DFT results

| Formula | Symmetry | Method | Energy above the convex hull [meV atom⁻¹] | Atomization energy per atom [eV atom⁻¹] | Crystal density [g cm⁻³] | ΔEf with SOC [eV atom⁻¹] |
|---|---|---|---|---|---|---|
| tetragonal I2 La1 O2 U1 | P4mm | r²SCAN+rVV10 | 2 | 5.94 | 7.17 | -2.768 |
| Rb3Ca2US6 | C2/m | r²SCAN+rVV10 | 0.0 | 4.54 | 3.87 | -1.936 |